{"formula": "tetragonal (P42/nmc) ZrO2 with Gd on 12.5% of the cation sites and compensating vacancies on 3.12% of the O sites", "case": "clamped to the polar phase's (001) plane at 0% biaxial strain, in its own lowest orientation, one quasi-random Zr28Gd4O62 cell", "xc": "r²SCAN+rVV10", "remark": "the tetragonal cell is distorted, and is tetragonal only on average", "effective coordination number (ECN) of Gd": 7.5, "mean bond distance of Gd to its bonded neighbours [Å]": 2.365, "effective coordination number (ECN) of Zr": 6.5, "mean bond distance of Zr to its bonded neighbours [Å]": 2.147, "effective coordination number (ECN) of O": 3.3, "mean bond distance of O to its bonded neighbours [Å]": 2.166}
{"formula": "Pca2₁ HfO2 with Gd on 12.5% and Ta on 12.5% of the cation sites", "case": "zero external stress, random alloy modelled by one Hf24Gd4Ta4O64 SQS", "xc": "r²SCAN+rVV10", "effective coordination number (ECN) of Gd": 6.7, "mean bond distance of Gd to its bonded neighbours [Å]": 2.283, "effective coordination number (ECN) of Hf": 6.7, "mean bond distance of Hf to its bonded neighbours [Å]": 2.134, "effective coordination number (ECN) of Ta": 6.4, "mean bond distance of Ta to its bonded neighbours [Å]": 2.038}